{"formula": "initially bare Cu(110), then modified (added Cl: 1.4 per nm²)", "case": "recoil ejection of CuCl from the surface, kick along the outward normal to the group CuCl as a whole with ligands that it shared with its neighbours, which has 7 Cu-Cu and 1 Cl-Cu bonds to the surface and whose Cu lies 1.83 Å below the highest atom, 0.72 nm² cell at 0 K, one trajectory after a recoil of 4.452 eV", "xc": "r2SCAN molecular dynamics", "pull-back force on CuCl at 273.79 fs [eV/Å]": 0.35}
{"formula": "gas-phase reaction WOF4 + HI → WOF3I + HF", "xc": "ωB97X-D3(BJ)", "ΔS‡(298 K, 1 bar) relative to separated reactants on the singlet surface [J/(mol K)]": -143.2, "zero-point energy correction to the activation enthalpy from separated reactants (singlet pathway) [kJ mol⁻¹]": 1.1}
{"formula": "amorphous SiO2 with 4.1 OH per nm²", "case": "reaction O-H* + SiH3Me → O-SiH2Me* + H2 (first ligand exchange), 1.45 nm² cell", "xc": "r2SCAN+rVV10", "remark": "this method missed its lab check on barriers; one patch of a glass that a learned potential made", "forward barrier from the adsorbed state [eV]": 1.51, "barrier height measured from the separated reactants [eV]": 1.02, "activation barrier for the reverse reaction, starting from the adsorbed products [eV]": 2.15, "overall barrier for reaction and desorption, taken as the largest uphill energy difference from any earlier to any later state [eV]": 1.51}
{"formula": "body-centered cubic Nb", "case": "substitutional cobalt impurity", "xc": "RPBE", "remark": "the same calculation in PBEsol missed its lab check", "triply degenerate eigenvalue of the elastic dipole tensor (> 0 for dilatation of the crystal) [eV]": -8.4}
{"formula": "an isolated pair of neutral He and Zr atoms", "case": "lowest electronic state found, head-on collision, by centre-of-mass energy", "xc": "scalar-relativistic r2SCAN", "remark": "not checked against measurements", "distance of closest approach r0 at E = 300 eV [Å]": 0.4409, "distance of closest approach r0 at E = 1000 eV [Å]": 0.2559, "distance of closest approach r0 at E = 3000 eV [Å]": 0.1446}
{"formula": "amorphous phase of InGaZnO4 (3 K/ps quench)", "case": "O atom (bonded to 1 Ga and 2 Zn at 1.80 to 1.95 Å), defect-free, quenched sample 1", "xc": "LAK on r2SCAN geometries", "remark": "such values missed their lab check; a learned potential made the glass", "¹⁷O QCC (C_Q) [MHz]": 2.65}
{"formula": "H-terminated Si(100)-(2×1), one H per surface dimer atom", "case": "Ge2H6 adsorbed, 1.18 nm² cell", "xc": "optB88-vdW//r2SCAN+rVV10", "remark": "not checked against measurements", "adsorption energy of the intact molecule, negative when bound [eV]": -0.46}
{"formula": "O atom in an interstitial site of the asymmetric 77° (9 -5 -4 -3)/(-3 8 -5 -7) GB in hcp Ru", "case": "site ranked 1 of 116 from the most stable by a learned potential, 1.09 solute atoms per nm²", "xc": "DFT (r2SCAN)", "smallest distance between an oxygen atom and any ruthenium atom [Å]": 2.04, "Bader charge on the oxygen solute [e]": -0.99, "volume of the Voronoi polyhedron around the O solute [Å^3]": 13.0}
{"formula": "amorphous ternary oxide containing gallium and zinc in a mole ratio of 1 to 2", "case": "Zn atom (bonded to 4 O at 1.94 to 2.02 Å) (the highest in coupling of 3 such), defect-free, quenched sample 2", "xc": "r2SCAN with semicore states", "remark": "such values missed their lab check; a learned potential made the glass", "zinc-67 quadrupolar coupling C_Q [MHz]": 20.9}
{"formula": "I in place of one Al atom 4.0 Å below the Al-terminated Al3Ti(110) surface", "xc": "BEEF-vdW on rescaled rev-vdW-DF2 geometries", "remark": "the same calculation in rev-vdW-DF2 missed its lab check on pure metals", "E_f(I_Al) vs. HI(g) − 0.5 H2(g) and solid Al [eV]": 2.56}
{"formula": "the gas-phase reaction AuCl(thf) → AuCl + THF", "case": "thf: tetrahydrofuran", "xc": "CCSD(T)//PBE0-D3(BJ)", "enthalpy of bond dissociation at 298 K [kJ mol⁻¹]": 142.0}
{"formula": "4H-SiC", "sg": "P63mc", "case": "O on C's site, 4H polytype, charge 0, on the C site with 4 Si at 1.89 Å, atom: Si with 1 O at 1.68 Å and 3 C at 1.84 to 1.91 Å, 1.7 Å from the defect", "xc": "PBEsol ΔSCF on r2SCAN geometries", "remark": "such values missed their lab check; the frozen core may make Si's shifts 10 to 20% too large", "Si 2p BE shift referenced to the same crystallographic site in the pristine host [eV]": 0.58, "ΔEB(Si 2p) relative to the perfect-crystal Si site average [eV]": 0.61}
{"formula": "β-Si3N4(0001) (NH2: 6.0 nm⁻², NH: 6.0 nm⁻²)", "case": "band of the antisymmetric C-H stretch of CH3 bonded to N (2 modes per cell) at the reacting site after the step N-H* + SiMe3(NMe2) → N-SiMe2(NMe2)* + CH4, 1.5 nm² cell", "xc": "r2SCAN+rVV10", "remark": "such values missed their lab check in r2SCAN+rVV10; the product may have lower forms", "intensity-weighted mean harmonic frequency [cm^-1]": 3103, "anharmonic vibrational frequency in the Morse approximation [cm^-1]": 2977, "ν̃_harm with H replaced by ²H [cm^-1]": 2293}
{"formula": "a free-standing (10-10) film of 6 cation layers cut from wurtzite (P63mc) AlN", "case": "2×1 cell, with 4 H2O taken up on each face per 31 Å² cell", "xc": "r2SCAN+rVV10", "remark": "not checked against measurements; sensitive to the arrangement of H; the k-mesh can miss a band edge", "χ (bulk CBM, two-surface average) [eV]": 2.12}
{"formula": "In-Ga-Zn oxide (amorphous, 10:1:1 metal atomic ratio)", "case": "In atom (neighbours O at 2.06, 2.10, 2.15, 2.23 and 2.33 Å; nearest metal In at 2.96 Å; 2.34 Å from the defect) at an O vacancy (charge +1; the missing O was bonded to 2 In and 1 Ga; nearest metals Ga at 2.0 Å, In at 2.3 Å, In at 2.7 Å, Zn at 3.6 Å and Ga at 3.8 Å)", "xc": "LAK on r2SCAN geometries", "remark": "not checked against measurements; a learned potential made the glass; the isotropic part lacks core polarization; this form is never the stable one in HSE06", "isotropic hyperfine interaction with the indium-115 nucleus [MHz]": 360, "smallest-magnitude principal value of the ¹¹⁵In hyperfine tensor [MHz]": 334, "¹¹⁵In hyperfine coupling tensor principal component (intermediate in magnitude) [MHz]": 336, "largest-magnitude principal value of the ¹¹⁵In hyperfine tensor [MHz]": 410}
{"formula": "Si-site Al at the (011) twin boundary in the C54 phase of TiSi2", "case": "one solute atom per 1.13 nm², with a the shortest axis and c the longest", "xc": "DFT-PBEsol", "remark": "not checked against measurements", "minimum segregation energy over all sites, relative to a substitutional site in bulk TiSi2 (negative if bound) [eV]": 0.00}
{"formula": "interstitial Al in Si-rich a-SiN:H (13 at.% H)", "case": "charge +1, Fermi level at mid-gap, mean over cells' lowest sites", "xc": "DFT (r2SCAN)", "remark": "not checked against measurements; the glass is a bond-switching model", "solution energy with bulk aluminum as the reference state [eV]": 0.30, "solution energy referenced to the isolated Al atom [eV]": -3.28}
{"formula": "amorphous In-Ga-Zn oxide (In:Ga:Zn = 2:1:1)", "case": "In atom (neighbours O at 2.10, 2.13, 2.15, 2.22 and 2.23 Å; nearest metal Ga at 2.99 Å; 4.42 Å from the defect) at an O vacancy (charge +1; the missing O was bonded to 3 In; nearest metals In at 1.8 Å, In at 2.1 Å, In at 2.3 Å, In at 3.1 Å and Ga at 3.3 Å)", "xc": "LAK on r2SCAN geometries", "remark": "a learned potential made the glass; it may ionize in a larger cell; this form is never the stable one in HSE06", "integrated s spin density within the atom's PAW sphere [electrons]": 0.011, "l = 1 projected spin population in the atom's PAW augmentation sphere [electrons]": 0.007, "nd↑ − nd↓ in the atom's PAW sphere [electrons]": 0.001}
{"formula": "La-for-Zr substitution at the (100)-plane 180° ferroelectric domain wall in o-phase (Pca2_1) ZrO2", "case": "with the tetragonal pattern kept and the polar layers in register, charge -1, defect at (0, 0, 0) of the non-polar parent's cell, one defect per 51 Å² of wall", "xc": "r2SCAN on r2SCAN+rVV10 geometries", "remark": "not checked against measurements; the wall slides freely from some places; the fixed cell favours places midway through a step; uncorrected for its images' field, which can attract the wall", "defect-to-DW binding energy (positive means attraction) [eV]": 0.158}
{"formula": "electron attachment to an isolated Be(OH)2 molecule with dissociation into neutral Be(OH) and the OH⁻ anion", "xc": "PBE0-D3(BJ)//ωB97X-D3(BJ)", "remark": "not checked against measurements", "reaction threshold energy from thermochemistry at 0 K [eV]": 4.09}
{"formula": "Hf0.5Zr0.5O2 in the polar orthorhombic Pca2_1 structure with Gd replacing 12.5% and Ce replacing 6.25% of the cations, charge-balanced by vacancies on 3.12% of the O sites", "case": "stress-free, one quasi-random Hf13Zr13Gd4Ce2O62 cell, single domain, axis 1 the long one and 3 along the polarization as counted from fluorite", "xc": "hybrid DFT (HSE06)", "remark": "not checked against measurements; the polar phase is strongly distorted; a more distorted form of the stress-free polar phase is lower; functionals disagree widely", "piezoelectric tensor component d33 [pm/V]": -1.9, "d33,f of a substrate-clamped film along the c axis [pm/V]": -0.78}
{"formula": "In-Ga-Zn oxide (amorphous, 4:2:3 metal atomic ratio)", "case": "Ga atom (bonded to 4 O at 1.82 to 1.90 Å) (the higher in coupling of 2 such), defect-free, quenched sample 5", "xc": "r2SCAN with semicore states", "remark": "such values missed their lab check; a learned potential made the glass", "NQCC C_Q for Ga-71 [MHz]": 17.1}
{"formula": "Si36F8O68 model of FSG (SiOF) containing 7 atom % F", "case": "reaction Si-O + H2O → Si-OH + H-O of one molecule with one Si-O bond, at one 1.62 Å bond picked as typical, with the attacked Si bonded to 4 O, and the leaving O to 2 Si at an angle of 135° to the bond", "xc": "PBE0-D3(BJ) on r2SCAN+rVV10 geometries", "remark": "not checked against measurements; the glass is a bond-switching model", "ΔE(free molecule + empty glass → pre-reaction complex) [eV]": -0.39}
{"formula": "HfO2 in the polar orthorhombic Pca2_1 structure with Gd replacing 3.12% and Sc replacing 3.12% of the cations, charge-balanced by vacancies on 1.56% of the O sites", "case": "stress-free, one quasi-random Hf30GdScO63 cell", "xc": "DFT-PBEsol", "remark": "not checked against measurements", "average high-frequency dielectric constant ε∞": 5.08}
{"formula": "Mn 3-mer on monolayer hexagonal BN", "case": "lowest form found, unreacted with the surface", "xc": "DFT-PBEsol", "remark": "the same calculation in r2SCAN+rVV10 missed its lab check", "Eb/n relative to isolated adatoms (positive = attractive) [eV]": 1.04, "E_detach (one atom to an isolated adatom) [eV]": 1.59, "cohesive energy per atom of the adsorbed cluster, including its bonding to the surface, vs. free atoms (positive = bound) [eV]": 1.12}
{"formula": "c-In2O3", "case": "substitutional phosphorus impurity at the oxygen site, net spin 1 μB at charge +2 and 0 μB at charge +1", "xc": "HISS", "remark": "it has rearranged away from the named sites; one charge is never the lowest (negative U); the host also self-traps holes; from an extrapolated curve; such barriers missed their lab check, and real ones can be far lower", "classical hole capture barrier at charge +1 from the configuration coordinate diagram [eV]": 0.44}
{"formula": "amorphous ternary oxide containing gallium and zinc in a mole ratio of 1 to 5", "case": "O atom (bonded to 4 Zn; 3.09 Å from the defect) at an O vacancy (charge +2; the missing O was bonded to 1 Ga and 3 Zn; nearest metals Zn at 2.1 Å, Zn at 2.2 Å, Zn at 2.3 Å, Ga at 2.4 Å and Zn at 3.5 Å)", "xc": "DFT (r2SCAN)", "remark": "not checked against measurements; a learned potential made the glass; includes a lasting rearrangement of the glass; without the cell's charged background, about 0.2 eV higher per unit of positive charge; with the core hole its sign may differ", "initial-state O 1s core-level binding energy shift relative to the O average in the defect-free film [eV]": 0.67, "O 1s binding energy shift without final-state effects, relative to the same atom in the absence of the defect [eV]": 0.34}
{"formula": "the gas-phase dissociative electron attachment e⁻ + ZrCl3(OCH2CF3) → ZrCl2(OCH2CF3)⁻ + Cl", "xc": "PBE0-D3(BJ)//ωB97X-D3(BJ)", "remark": "not checked against measurements", "reaction threshold energy from thermochemistry at 0 K [eV]": 3.89}
{"formula": "gaseous OsO2", "case": "name: osmium dioxide", "xc": "CCSD(T)//ωB97X-D3(BJ)", "remark": "not checked against measurements; not a one-electron transition, so may not be a spectrum's first strong band", "anion vertical detachment energy [eV]": 2.95}
{"formula": "La,Ti-codoped t-ZrO2 (P42/nmc) with 6.25% La and 3.12% Ti on the cation sublattice and 1.56% of O sites vacant for charge compensation", "case": "stress-free, one quasi-random Zr29La2TiO63 cell", "xc": "HSE06 on r2SCAN+rVV10 geometries", "remark": "not checked against measurements", "computed energy band gap (counting any defect levels) [eV]": 5.30}
{"formula": "bare Ta(110) surface", "case": "ordered monolayer of the phosphonic acid C4H11O3P (R-PO(OH)2 → RPO3H* + ½ H2, R = butyl), 5.21 molecules per nm², 2 per cell", "xc": "optB88-vdW on rev-vdW-DF2 geometries", "remark": "not checked against measurements; noisy by about 0.05 eV", "φ (uncoated substrate) [eV]": 4.99}
{"formula": "gas-phase reaction Ru(EtCp)(dmpd) + Si(OH)(NH2)3 → Ru(OSi(NH2)3)(EtCp) + Hdmpd", "case": "second reactant: a molecular model of a silanol on nitride; surface modeled: silicon nitride; Hdmpd: 2,4-dimethyl-1,3-pentadiene, dmpd: 2,4-dimethylpentadienyl", "xc": "r2SCAN-D4//ωB97X-D3(BJ)", "remark": "not checked against measurements; the new group bends back onto the metal, which a surface may not allow", "ΔH_rxn at 298 K [kJ mol⁻¹]": 116.9}